Computed values

| formula | system | functional | remark | log10 of the uptake rate on W(110) over that on ZrO2 (150 °C) | log10 of the uptake rate on W(110) over that on ZrO2 (250 °C) |
|---|---|---|---|---|---|
| clean W(110) vs. hydroxylated m-ZrO2(-111) with 4.5 bridging OH/nm² | initial uptake of tetrakis(dimethylamido)hafnium after the inhibitor bis(dimethylamino)dimethylsilane (100 Pa; a layer with a one-molecule gap in each cell wherever it stays), precursor at 10 Pa | transition-state theory on r2SCAN+rVV10 (no better than guessing on published processes) | this method missed its lab check on sticking probabilities; first steps on ideal surfaces, not a film's selectivity; this approach missed its lab check on selectivity; uptake on W(110) may be too high | 0.0 | 0.0 |